Computed values

PBE0-D3(BJ)/SMD//B3LYP-D4 with no outer waters and a literature proton hydration energy gives the aqueous half-reaction [Ru(NH3)(H2O)5]³⁺ + e⁻ ⇌ [Ru(NH3)(H2O)5]²⁺ (remark: the same calculation in ωB97M-V/SMD missed its lab check; the method's mean absolute error on like measurements is 0.38 V) a standard electrode potential relative to the standard hydrogen electrode (SHE) of 0.64 V.
PBE0-D3(BJ)/SMD//B3LYP-D4 with 12 explicit outer waters predicts that the aqueous half-reaction [Cu(C3H3NS)(H2O)5]²⁺ + e⁻ ⇌ [Cu(C3H3NS)(H2O)3]⁺ + 2 H2O (ligand, in any protonation state: thiazole) (remark: the method's mean absolute error on like measurements is 0.19 V) has a standard electrode potential relative to the standard hydrogen electrode (SHE) of 0.49 V.
PBE0-D3(BJ)/SMD//B3LYP-D4 with 12 explicit outer waters predicts that the aqueous half-reaction [Fe(C6H5N3)(H2O)5]³⁺ + e⁻ ⇌ [Fe(C6H5N3)(H2O)5]²⁺ (ligand, in any protonation state: benzotriazole) (remark: the method's mean absolute error on like measurements is 0.19 V) has a standard electrode potential relative to the standard hydrogen electrode (SHE) of 0.95 V.
ωB97M-V/SMD//B3LYP-D4 with 12 explicit outer waters plus a DLPNO-CCSD(T) correction found without them predicts that the aqueous half-reaction [PtCl(OH)3(H2O)2] + 2 H⁺ + 2 e⁻ ⇌ [PtCl(OH)(H2O)2] + 2 H2O (remark: the method's mean absolute error on like measurements is 0.09 V) has a standard electrode potential relative to the standard hydrogen electrode (SHE) of 0.92 V.
PBE0-D3(BJ)/SMD//B3LYP-D4 with 12 explicit outer waters gives the aqueous half-reaction [VO(OH)3] + H2O + e⁻ ⇌ [VO(OH)3(H2O)]⁻ (remark: the method's mean absolute error on like measurements is 0.19 V) a standard electrode potential relative to the standard hydrogen electrode (SHE) of 0.31 V.
ωB97M-V/SMD//B3LYP-D4 with 12 explicit outer waters predicts that the aqueous half-reaction [Cu(C5H7NO4)(H2O)3] + e⁻ ⇌ [Cu(C5H7NO4)(H2O)]⁻ + 2 H2O (ligand, in any protonation state: L-glutamate) (remark: the method's mean absolute error on like measurements is 0.19 V) has a standard electrode potential relative to the standard hydrogen electrode (SHE) of 0.07 V.
PBE0-D3(BJ)/SMD//B3LYP-D4 with 12 explicit outer waters predicts that the aqueous half-reaction [Cu(C3H2O4)(H2O)3] + e⁻ ⇌ [Cu(C3H2O4)(H2O)2]⁻ + H2O (ligand, in any protonation state: malonate) (remark: the method's mean absolute error on like measurements is 0.19 V) has a standard electrode potential relative to the standard hydrogen electrode (SHE) of -0.07 V.
LC-ωPBE-D3(BJ)/SMD//B3LYP-D4 with no outer waters gives the aqueous half-reaction [RuOF4(OH)]⁻ + 2 H⁺ + 2 e⁻ ⇌ [RuF4(OH)(H2O)]⁻ (remark: the same calculation in ωB97M-V/SMD missed its lab check; the method's mean absolute error on like measurements is 0.44 V) a standard electrode potential relative to the standard hydrogen electrode (SHE) of 1.81 V.
ωB97M-V/C-PCM//B3LYP-D4 with no outer waters predicts that the aqueous half-reaction [MoCl(OH)4(H2O)]⁻ + H⁺ + e⁻ ⇌ [MoCl(OH)3(H2O)2]⁻ (remark: the same calculation in ωB97M-V/SMD missed its lab check; a structure keeps a stray imaginary mode) has a standard electrode potential relative to the standard hydrogen electrode (SHE) of -0.56 V.
LC-ωPBE-D3(BJ)/SMD//B3LYP-D4 with no outer waters predicts that the aqueous half-reaction [CrO2F2] + 2 H2O + 3 H⁺ + 3 e⁻ ⇌ [CrF2(OH)(H2O)3] (remark: the same calculation in ωB97M-V/SMD missed its lab check; the method's mean absolute error on like measurements is 0.44 V) has a standard electrode potential relative to the standard hydrogen electrode (SHE) of 1.60 V.
r²SCAN-D4/SMD//B3LYP-D4 with 12 explicit outer waters gives the aqueous half-reaction [MoO2F3(H2O)]⁻ + e⁻ ⇌ [MoOF3(OH)2]²⁻ (remark: the method's mean absolute error on like measurements is 0.30 V) a standard electrode potential relative to the standard hydrogen electrode (SHE) of -0.44 V.
ωB97M-V/SMD//B3LYP-D4 with 12 explicit outer waters predicts that the aqueous half-reaction [Cu(C7H3NO4)(H2O)2] + e⁻ ⇌ [Cu(C7H3NO4)(H2O)2]⁻ (ligand, in any protonation state: dipicolinate) (remark: the method's mean absolute error on like measurements is 0.19 V) has a standard electrode potential relative to the standard hydrogen electrode (SHE) of -0.10 V.
ωB97M-V/SMD//B3LYP-D4 with 12 explicit outer waters gives the aqueous half-reaction [Ru(C2H3N3)(H2O)5]³⁺ + e⁻ ⇌ [Ru(C2H3N3)(H2O)5]²⁺ (ligand, in any protonation state: 1,2,4-triazole) (remark: the method's mean absolute error on like measurements is 0.19 V) a standard electrode potential relative to the standard hydrogen electrode (SHE) of 0.37 V.
ωB97M-V/SMD//B3LYP-D4 with 12 explicit outer waters predicts that the aqueous half-reaction [Fe(CN)6]³⁻ + e⁻ ⇌ [Fe(CN)6]⁴⁻ (ligand, in any protonation state: cyanide) (remark: the method's mean absolute error on like measurements is 0.19 V) has a standard electrode potential relative to the standard hydrogen electrode (SHE) of 0.33 V.
ωB97M-V/C-PCM//B3LYP-D4 with no outer waters gives the aqueous half-reaction [VO2(OH)2]⁻ + H2O + H⁺ + e⁻ ⇌ [VO(OH)3(H2O)]⁻ (remark: the same calculation in ωB97M-V/SMD missed its lab check) a standard electrode potential relative to the standard hydrogen electrode (SHE) of 0.22 V.
LC-ωPBE-D3(BJ)/SMD//B3LYP-D4 with no outer waters and a literature proton hydration energy gives the aqueous half-reaction [Cu(CH3S)(H2O)4]⁺ + e⁻ ⇌ [Cu(CH3S)(H2O)2] + 2 H2O (ligand, in any protonation state: methanethiolate) (remark: the same calculation in ωB97M-V/SMD missed its lab check; the method's mean absolute error on like measurements is 0.44 V) a standard electrode potential relative to the standard hydrogen electrode (SHE) of 0.68 V.
PBE0-D3(BJ)/SMD//B3LYP-D4 with 12 explicit outer waters predicts that the aqueous half-reaction [Ni(OH)(H2O)5]²⁺ + H⁺ + e⁻ ⇌ [Ni(H2O)6]²⁺ (remark: the method's mean absolute error on like measurements is 0.19 V; a ligand is largely a radical, so the oxidation state is only formal) has a standard electrode potential relative to the standard hydrogen electrode (SHE) of 2.58 V.
ωB97M-V/SMD//B3LYP-D4 with 12 explicit outer waters gives the aqueous half-reaction [Co(NH3)6]³⁺ + e⁻ ⇌ [Co(NH3)6]²⁺ (remark: the method's mean absolute error on like measurements is 0.19 V; a structure keeps a stray imaginary mode) a standard electrode potential relative to the standard hydrogen electrode (SHE) of 0.20 V.
PBE0-D3(BJ)/SMD//B3LYP-D4 with 12 explicit outer waters predicts that the aqueous half-reaction [VO(OH)(H2O)4]²⁺ + e⁻ ⇌ [VO(OH)(H2O)4]⁺ (remark: the method's mean absolute error on like measurements is 0.19 V) has a standard electrode potential relative to the standard hydrogen electrode (SHE) of 1.23 V.
ωB97M-V/SMD//B3LYP-D4 with no outer waters and a literature proton hydration energy gives the aqueous half-reaction [RuF3(OH)2(H2O)]⁻ + e⁻ ⇌ [RuF3(OH)2(H2O)]²⁻ (remark: this method missed its lab check; the method's mean absolute error on like measurements is 0.49 V) a standard electrode potential relative to the standard hydrogen electrode (SHE) of 0.02 V.
PBE0-D3(BJ)/SMD//B3LYP-D4 with 12 explicit outer waters gives the aqueous half-reaction [MoOF3(H2O)2] + H⁺ + e⁻ ⇌ [MoF3(OH)(H2O)2] (remark: the method's mean absolute error on like measurements is 0.19 V) a standard electrode potential relative to the standard hydrogen electrode (SHE) of -0.30 V.
ωB97M-V/SMD//B3LYP-D4 with no outer waters and a literature proton hydration energy predicts that the aqueous half-reaction [Cu(SO4)2(H2O)4]²⁻ + e⁻ ⇌ [Cu(SO4)2]³⁻ + 4 H2O (ligand, in any protonation state: sulfate) (remark: this method missed its lab check; the method's mean absolute error on like measurements is 0.49 V) has a standard electrode potential relative to the standard hydrogen electrode (SHE) of 0.23 V.
LC-ωPBE-D3(BJ)/SMD//B3LYP-D4 with no outer waters and a literature proton hydration energy predicts that the aqueous half-reaction [Co(C2H6O7P2)(H2O)4]⁺ + e⁻ ⇌ [Co(C2H6O7P2)(H2O)4] (ligand, in any protonation state: 1-hydroxyethane-1,1-diphosphonate) (remark: the same calculation in ωB97M-V/SMD missed its lab check; the method's mean absolute error on like measurements is 0.44 V) has a standard electrode potential relative to the standard hydrogen electrode (SHE) of 1.94 V.
r²SCAN-D4/SMD//B3LYP-D4 with no outer waters and a literature proton hydration energy predicts that the aqueous half-reaction [MoOF3(HF)(H2O)] + e⁻ ⇌ [MoF4(OH)(H2O)]⁻ (remark: the same calculation in ωB97M-V/SMD missed its lab check; the method's mean absolute error on like measurements is 0.26 V) has a standard electrode potential relative to the standard hydrogen electrode (SHE) of -0.01 V.